Formula	Case	Theory	Remark	Mean static permittivity	Static permittivity along a	Static permittivity along b	Static permittivity along c
rutile-phase TiO2 with 3 boron substituted for titanium and 1 interstitial boron for every 16 formula units	most stable of the configurations considered, sp. gr. P1, a ≤ b (ideal rutile axes), single domain at 0 K, cell fixed at its stress-free shape and volume	LDA	the same calculation in r2SCAN+rVV10 missed its lab check; the rutile cell can't hold a distortion that may lower it; the cell is polar, so this may be a frozen ferroelectric's response; undoped rutile TiO2 comes out much too soft	55.9	55.9	57.7	53.9